AuSn (space group Pm-3m, no. 221) was studied in LAK (remark: doubtful: it includes the strain energy of another functional's geometry), where its energy relative to the P63/mmc structure equals 180.7 meV/atom.
Within GFN1-xTB (tight binding), cubic BN is found to have an energy relative to the P63/mmc structure of -116.5 meV/atom.